## orthorhombic ordered AlP0.5As0.25Sb0.25 (space group Amm2), neutral missing As atom (VAs), 32 atoms/cell
r2SCAN+D3(BJ) results
total spin magnetic moment of the cell: 1 μ_B
maximum atom-resolved spin moment: 0.058 μ_B

## orthorhombic ordered Mg0.75Cd0.25O (space group Pmn21), Cu on the Mg site (CuMg) (site 2 of 2), site fraction 1/12
r2SCAN+D3(BJ) results
total spin magnetic moment of the cell: 1 μ_B
maximum atom-resolved spin moment: 0.687 μ_B

## rhombohedral Ba2RuAlO6 (space group R-3m), neutral missing Al atom (VAl) (site 1 of 2), 40 atoms/cell
DFT-PBEsol results
remark: not the ground state
total spin magnetic moment of the cell: 8.987 μ_B
maximum atom-resolved spin moment: 1.470 μ_B

## rock-salt yttrium(III) nitride (space group Fm-3m), C on the N site (CN), site fraction 1/16
SCAN+rVV10 results
remark: doubtful: the moment doesn't fit the electron count, so bands are partly filled on this k-mesh
total spin magnetic moment of the cell: 0.778 μ_B
maximum atom-resolved spin moment: 0.208 μ_B

## tetragonal Ba4PdP2 (space group I-42d), Ir on the Pd site (IrPd), site fraction 1/4
r2SCAN+rVV10 results
remark: doubtful
total spin magnetic moment of the cell: 0.000 μ_B
maximum atom-resolved spin moment: 0.000 μ_B

## In7GaP8 (space group Fmm2), neutral P-on-In antisite (site 1 of 3), 32-atom cell
SOGGA11 results
remark: doubtful
total spin magnetic moment of the cell: 0.309 μ_B
maximum atom-resolved spin moment: 0.040 μ_B

## epsilon-indium(II) selenide (space group P-6m2), vanadium on the Se site (site 1 of 2), site fraction 1/16
rVV10 results
remark: doubtful: the moment doesn't fit the electron count, so bands are partly filled on this k-mesh
total spin magnetic moment of the cell: 3.222 μ_B
maximum atom-resolved spin moment: 2.630 μ_B

## trigonal ordered NaNbSe1.5S0.5 (space group P3m1), neutral missing Na atom (VNa) (next to 3 S and 3 Se), 32 atoms/cell
DFT-HSE06 results
remark: doubtful
total spin magnetic moment of the cell: 0.500 μ_B
maximum atom-resolved spin moment: 0.109 μ_B

## monoclinic Sb2AsS2 (space group C2/m), Cr on the Sb site (CrSb) (3-fold site), site fraction 1/12
rVV10 results
total spin magnetic moment of the cell: 2.997 μ_B
maximum atom-resolved spin moment: 2.783 μ_B

## CaAl2O4 (space group P21/m), C substituting for O (site 2 of 4), 1 in 32
DFT-PBEsol results
total spin magnetic moment of the cell: 2 μ_B
maximum atom-resolved spin moment: 0.962 μ_B

## GaAlB2N4 (space group P3m1), Ge substituting for Ga (site 1 of 2), 25% Ge
r2SCAN+D3(BJ) results
total spin magnetic moment of the cell: 1 μ_B
maximum atom-resolved spin moment: 0.217 μ_B

## monoclinic Mn2Ta2O7 (space group C2/m), vanadium on the Ta site, site fraction 1/6
r2SCAN+rVV10 results
remark: not the ground state
total spin magnetic moment of the cell: 30 μ_B
maximum atom-resolved spin moment: 4.274 μ_B

## rhombohedral La2FeZnO6 (space group R-3), Ti on the La site (TiLa), site fraction 1/8
DFT-HSE06 results
total spin magnetic moment of the cell: 17 μ_B
maximum atom-resolved spin moment: 4.100 μ_B

## monoclinic Mg5MnS6 (space group C2/m), neutral F in an interstitial position (F(i)), 36 atoms/cell
PBEsol+U results
total spin magnetic moment of the cell: 14 μ_B
maximum atom-resolved spin moment: 4.551 μ_B

## orthorhombic Cd6Hg2PS7 (space group Amm2), near pair
DFT-PBEsol results
remark: doubtful
total spin magnetic moment of the cell: 0.000 μ_B
pair interaction energy E_int (negative values indicate attraction): -0.209 eV

## monoclinic stannous iodide (space group C2/m), S on the I site (SI) (site 2 of 3), site fraction 1/18
HISS results
total spin magnetic moment of the cell: 1 μ_B
maximum atom-resolved spin moment: 0.162 μ_B

## CrPd2O6, neutral Cr-on-Pd antisite in a sheet, 27-atom cell
TPSS results
total spin magnetic moment of the cell: 8 μ_B
maximum atom-resolved spin moment: 2.086 μ_B

## rhombohedral rubidium bisulfide (space group R3m), neutral Rb self-interstitial (Rb(i)), 36 atoms/cell
DFT-r2SCAN results
remark: doubtful
total spin magnetic moment of the cell: 0.999 μ_B

## trigonal MgCd4ZnTe6 (space group P3m1), Sb on the Te site (SbTe) (site 5 of 6), 4.17% Sb doping
DFT-PBEsol results
remark: doubtful: the moment doesn't fit the electron count, so bands are partly filled on this k-mesh
total spin magnetic moment of the cell: 0.556 μ_B
maximum atom-resolved spin moment: 0.128 μ_B

## Y2CrMnO6 (space group P21/c), neutral Mn-on-Y antisite, 40-atom cell
DFT-PBEsol results
remark: not the ground state
total spin magnetic moment of the cell: 32 μ_B
maximum atom-resolved spin moment: 4.148 μ_B

## fergusonite lanthanum orthoniobate (space group C2/c), Cd on the Nb site (CdNb), site fraction 1/4
mTASK results
total spin magnetic moment of the cell: 3 μ_B
maximum atom-resolved spin moment: 0.610 μ_B

## monoclinic ordered Ba0.5Sr0.25Ca0.25Se (space group P2/m), neutral Ba self-interstitial (Ba(i)), 32 atoms/cell
DFT-PBEsol results
remark: doubtful
total spin magnetic moment of the cell: 0.500 μ_B
maximum atom-resolved spin moment: 0.052 μ_B

## RuGaF6 (space group R-3), neutral Li interstitial, 32-atom cell
vdW-DF-cx results
total spin magnetic moment of the cell: 3 μ_B
maximum atom-resolved spin moment: 0.632 μ_B

## trigonal UV2O6 (space group P-31m), Nb on the vanadium site (Nb(V)), 16.7% Nb doping
MVS results
total spin magnetic moment of the cell: 12 μ_B
maximum atom-resolved spin moment: 1.688 μ_B

## scheelite calcium wolframate, Sc on the Ca site (ScCa), site fraction 1/8
DFT (LDA) results
remark: doubtful
total spin magnetic moment of the cell: 0.334 μ_B
maximum atom-resolved spin moment: 0.083 μ_B

## kagome-staircase nickel orthovanadate, Zn on the vanadium site (Zn(V)), site fraction 1/4
DFT-PBEsol results
total spin magnetic moment of the cell: 9 μ_B
maximum atom-resolved spin moment: 1.385 μ_B

## D022 VPd3, Ag on the Pd site (Ag(Pd)) (site 1 of 2), site fraction 1/24
HSE12s results
remark: doubtful
total spin magnetic moment of the cell: 17.95 μ_B

## V2AlF9 (space group P-3m1), Co substituting for V, 1 in 6
BEEF-vdW results
remark: doubtful: the moment doesn't fit the electron count, so bands are partly filled on this k-mesh
total spin magnetic moment of the cell: 12.13 μ_B
maximum atom-resolved spin moment: 2.754 μ_B

## rhombohedral perovskite potassium metaniobate, Sn on the Nb site (SnNb), site fraction 1/7
SOGGA results
total spin magnetic moment of the cell: 0.993 μ_B
maximum atom-resolved spin moment: 0.070 μ_B

## cubic GaAl6BN8 (space group F-43m), neutral missing Al atom (VAl), 32 atoms/cell
DFT-PBEsol results
remark: doubtful: the moment doesn't fit the electron count, so bands are partly filled on this k-mesh
total spin magnetic moment of the cell: 0.776 μ_B
maximum atom-resolved spin moment: 0.323 μ_B

## rock-salt lead monoselenide, Gd on the Pb site (GdPb), site fraction 1/16
DFT-r2SCAN results
remark: doubtful
total spin magnetic moment of the cell: 6.905 μ_B
maximum atom-resolved spin moment: 7.025 μ_B

## trigonal SnBi4S7 (space group P-3m1), As on the S site (AsS) (site 2 of 4), site fraction 1/21
DFT-r2SCAN results
total spin magnetic moment of the cell: 1 μ_B
maximum atom-resolved spin moment: 0.202 μ_B